Computed values

Crystal, Space group, Case, Theory, Remark, Electrical resistivity at 300 K [μΩ·cm], experiment
ScGeS, P4/nmm, -, GGA-PBEsol, -, 21.5, -
full-Heusler Ga2LiRh, -, -, GGA-PBEsol, doubtful: two programs disagree under PBEsol, 16.3, -
CaScSeTe, R3m, with the lattice vectors of CaYTeSe, GGA-PBEsol, -, 53.0, -
Cd5Rb, P6/mmm, with the lattice vectors of RbAu5, GGA-PBEsol, -, 19.6, -
Al2C2Hf3Ta, P3m1, -, r2SCAN meta-GGA, -, 24.8, -
MoSiTi2, Ama2, -, GGA-PBEsol, doubtful, 107.8, -
AgAu2Cu, P4/mmm, -, GGA-PBEsol, -, 2.7, -
TiRuIrPt, Pmmm, -, r2SCAN meta-GGA, -, 16.4, -
CN5Ti6, P-3m1, -, GGA-PBEsol, -, 17.3, -
GeWZr, P-62m, -, r2SCAN meta-GGA, doubtful, 212.9, -
AsGa3N2, I-4m2, -, GGA-PBEsol, doubtful, 102.4, -
Zr7In, Fm-3m, -, GGA-PBEsol, doubtful, 89.3, -
Ta3Ru, Fm-3m, on the lattice of Ta3Nb, r2SCAN meta-GGA, -, 13.8, -
Al2CuV, P4/mmm, with the lattice vectors of VPtAl2, GGA-PBEsol, -, 11.5, -
ZrTiAg2Si4, P4mm, -, GGA-PBEsol, -, 36.2, -
C2TaY, R-3m, -, GGA-PBEsol, -, 27.1, -
Ir3Au, Cmmm, on the lattice of Pt3Au, GGA-PBEsol, -, 22.9, -
Ga3SbTe2, P-3m1, -, GGA-PBEsol, -, 16.5, -
Al2PtV, P4/mmm, -, r2SCAN meta-GGA, -, 14.7, -
AlC2Mo4Sn, P-6m2, -, GGA-PBEsol, -, 38.3, -
Al3RuSn2Y3, P-62m, with the lattice vectors of Sc3RuAl3Sn2, GGA-PBEsol, -, 46.0, -
trigonal BaSi2, P-3m1, at 6 GPa, r2SCAN meta-GGA, -, 24.9, -
C54-titanium disilicide, -, -1.2% [001] uniaxial strain, GGA-PBEsol, -, 10.5, unstrained TiSi2 (Fddd): resistivity 16.1 μΩ cm
AlO4Pt, Cmmm, -, r2SCAN meta-GGA, -, 11.8, -